Calculated properties

| Crystal | Symmetry | System | Method | Cell volume per atom [Å3/atom] |
|---|---|---|---|---|
| trigonal ZrCu2P2 | P-3m1 | - | PET-OMAD-S (machine-learned potential) | 15.0 |
| orthorhombic Zr2PbBaO6 | Pmm2 | +1% axial strain in the [010] direction | SevenNet-0 (machine-learned potential) | 15.4 |